## ScAl7N8 (#8), Mn-on-Sc substitution, ordered phase of the alloy
r²SCAN results
nearest-neighbor Mn-N distance (charge state +2): 1.81 Å
magnitude of the Mn displacement from its lattice site for defect charge +2: 0.03 Å
nearest-neighbor Mn-N distance (charge state -1): 2.04 Å
magnitude of the Mn displacement from its lattice site for defect charge -1: 0.07 Å